DFT results

A neutral Sc-on-Ag antisite defect (ScAg) in tetragonal Sc2AgSi2 (P4/mbm) (30-atom cell) was studied in PBEsol, where its density of states N(E) averaged over approximately E_F ± 0.4 eV equals 0.520 states/eV per atom.
Within rev-vdW-DF2, a neutral Nb vacancy (next to 6 N) in TaNb3C2N2 (P-6m2) (32-atom cell) is found to have a density of states N(E) averaged over approximately E_F ± 0.4 eV of 0.390 states/eV per atom.